Computed values

r2SCAN run on monoclinic Co₄Fe₅Ge in C2/m, Pd in dilute solid solution finished: solution enthalpy ΔH_sol of palladium = -0.01 eV, ΔH_sol(Pd) at saturation = 0.80 eV, volume change per Pd solute atom = 6.4 Å³
r2SCAN run on tetragonal Ti₂Si in I4/mcm, Pd in dilute solid solution finished: solution enthalpy ΔH_sol of palladium = -0.37 eV, ΔH_sol(Pd) at saturation = 0.99 eV, volume change per Pd solute atom = 4.7 Å³